Simulation summary

| crystal | system | method | remark | quadrupole coupling C_Q of ⁷¹Ga [MHz] |
|---|---|---|---|---|
| Ga2O3 with an amorphous structure | Ga atom (bonded to 4 O; 3.85 Å from the defect) at an O vacancy (charge +2; the missing O was bonded to 3 Ga; nearest metals Ga at 1.9 Å, Ga at 2.4 Å, Ga at 2.7 Å, Ga at 3.0 Å and Ga at 3.2 Å) | HSE06 on r2SCAN geometries | such values missed their lab check; a learned potential made the glass | 14.7 |